Computed values

InGaZnO4 [P2/m], W on In's site next to a vacancy of Zn, Ga and Zn ordered in rows, charge +2, spin 1/2, on the In site with 6 O at a mean 2.19 Å, about C1 symmetry by PBEsol on HSE06 geometries (remark: not fully relaxed) => net spin magnetization summed over all Ga sites -0.01 electrons, net spin magnetization summed over all In sites 0.00 electrons, net spin magnetization summed over all O sites 0.97 electrons, net spin magnetization summed over all W sites 0.00 electrons, net spin magnetization summed over all Zn sites 0.05 electrons